{"compound": "Y3As2Te", "space_group": "P-3m1", "method": "phonons alone in r2SCAN, at 300 K", "electron MFP at 300 K from r²SCAN [nm]": 15.4}